Simulation summary

VASP (PBEsol, Makov-Payne) predicts that fourfold vacancy beside two Sn in polar HfO2 at Δμ(O) = −2 eV has a relaxation energy of the first electron of 1.19 eV, an optical depth of the first electron of 3.54 eV and a correlation energy U of -0.368 eV.